r2SCAN+rVV10 with HSE06 band edges run on Ag₂HgSnTe₃S [Cm, #8], Fe(Sn) defect (remark: further charges may be stable) finished: unpaired electrons (charge 0) = 4, unpaired electrons (charge -1) = 5
r2SCAN with HSE06 band edges run on TiAs2O7 [C2/c], Ti vacancy (remark: further charges may be stable) finished: unpaired electrons (charge +4) = 0.00, unpaired electrons (charge +2) = 0.00, unpaired electrons (charge 0) = 0.00, unpaired electrons (charge -2) = 2, unpaired electrons (charge -4) = 0.00